formula; space group; system; theory; remark; result
neutral Fe atom interacting with a neutral Ni atom in vacuum; -; zero of energy at infinitely separated atoms, lowest electronic state obtained; scalar-relativistic CCSD(T); not checked against measurements; "E_int at R = 0.25 Å 7817.6 eV; E_int at R = 0.3 Å 5049.3 eV; E_int at R = 0.35 Å 3442.2 eV; E_int at R = 0.4 Å 2425.4 eV; E_int at R = 0.45 Å 1662.0 eV; E_int at R = 0.6 Å 593.2 eV"
elementary step PO* → O* + P* on the Si-terminated (011) facet of PtSi (indexed in the cell with b < a < c); -; -; r²SCAN+rVV10//rev-vdW-DF2; the same calculation in rev-vdW-DF2 missed its lab check; activation barrier relative to the adsorbed reactant 1.15 eV
beta-Si3N4; P63/m; Pt on Si's site, charge -1, spin 1/2, about C1 symmetry; PBEsol on HSE06 geometries; -; "sum of N atomic spin populations 0.45 electrons; sum of Pt atomic spin populations 0.48 electrons; sum of Si atomic spin populations 0.07 electrons"
neutral Zn atom interacting with a neutral Y atom in vacuum; -; lowest state found, E_int/V_nn, with V_nn the nuclear repulsion energy; scalar-relativistic r²SCAN; not checked against measurements; "screening function at an interatomic distance of 0.6 Å 0.0371; screening function at an interatomic distance of 0.7 Å 0.0237; screening function at an interatomic distance of 0.8 Å 0.0156; screening function at an interatomic distance of 0.9 Å 0.0107; screening function at an interatomic distance of 1 Å 0.00759; screening function at an interatomic distance of 1.1 Å 0.00544"
asymmetric 33.6° grain boundary (-2 -13 5)/(-3 -3 2) (Σ33) in CsCl-type ScAl; -; -; RPBE; "not checked against measurements; a lower structure may exist; may depend on the cell's size"; GB energy 0.57 J/m^2
clean AlAs(110); -; reaction Sb (adatom) + As (top layer) → Sb (top layer) + As (adatom) (incorporation of an adatom), 1.36 nm² cell; r²SCAN+rVV10; -; "mean bond length ⟨d(Sb–host)⟩ in the adatom configuration 2.95 angstrom; average distance from the top-layer Sb atom to its bonded host neighbors 2.64 angstrom"
a-SiO2 with a surface OH coverage of 4.1 per nm²; -; "MoO2Cl2 adsorbed on a full inhibitor layer of (3-aminopropyl)triethoxysilane (bound by APTES + H* → SiC7H18NO2* + C2H6O; 1.4 per nm²), less one molecule per cell,, 1.45 nm² supercell"; rev-vdW-DF2//r²SCAN+rVV10; "not checked against measurements; one patch of a glass that a learned potential made; the slab has a lower form"; energy of molecular adsorption, with negative values meaning bound -0.93 eV
Al on Ta's site in amorphous Ru37Ta37N26; -; mean over sites; RPBE on r²SCAN geometries; "not checked against measurements; a learned potential made the glass; only 2 sites gave a value"; E_sub with μ_Al and μ_Ta set to the bulk elements 0.79 eV